crystal & system & functional & remark & NQCC C_Q for Ga-71 [MHz] & quadrupolar asymmetry parameter ηQ \\
\hline
amorphous InGaZnO4 generated with a cooling rate of 3 K/ps & Ga atom (neighbours O at 1.82, 1.87 and 1.88 Å; H at 1.53 Å; nearest metal Ga at 3.02 Å; 1.53 Å from the defect) at an O vacancy holding one H (charge -1; as H on metal; the missing O was bonded to 1 In and 2 Ga; nearest metals Ga at 1.6 Å, In at 1.6 Å, Ga at 2.2 Å, In at 3.1 Å and Ga at 3.6 Å) & LAK on r2SCAN geometries & such values missed their lab check; a learned potential made the glass; metals trap two of the electrons, and in HSE06 such forms are almost never as stable as charge +1 & 18.6 & 0.86 \\